r2SCAN+rVV10 predicts that I41/amd YSi2(001) on Pnma YScO3(001) has a closest atomic contact across the interface of 1.73 angstrom and an interface dipole barrier of 1.68 eV. r²SCAN gives VPd2 on top of GaP (110) an interfacial energy per unit area (γ_int) of 0.37 J/m2. r2SCAN+rVV10 with HSE06 band edges predicts that a tetragonal IrO2 (101)/triclinic HfZrO4 (110) [baddeleyite (110)] stack (remark: this method failed a lab check: a barrier's change between two metals on one substrate) has an n-type barrier height of 2.72 eV and a p-type barrier height of 2.64 eV. r2SCAN+rVV10 gives the baryte-structured BaSO4 (001)–Cu (111) interface (remark: this method failed a lab check: a work of adhesion's change between two substrates) an ideal work of separation (W_sep) of 0.44 J/m2, a work of adhesion (capped at twice the metal surface energy) of 0.44 J/m2 and a wetting angle of 140 deg. r2SCAN+rVV10 with HSE06 band edges predicts that a W (110) [Pm-3n]/tetragonal AuI (001) stack (remark: this method failed a lab check: a barrier's change between two metals on one substrate) has an n-type barrier height of 1.99 eV and a p-type barrier height of 0.11 eV. r2SCAN+rVV10 predicts that Al3Sc(111) on TiB(210) (FeB structure) has an interlayer distance at the interface of 1.82 angstrom. r2SCAN+rVV10 predicts that monoclinic ZrO2 (110) covered by orthorhombic FeP2 (010) has a separation work of 0.79 J/m2, a closest atomic contact across the interface of 1.63 angstrom and an interface dipole barrier of 2.32 eV. r2SCAN with HSE06 band edges gives ZrMo2 on top of BP (001) (remark: this method failed its lab check) an n-type barrier height of 0.99 eV and a p-type barrier height of 0.95 eV.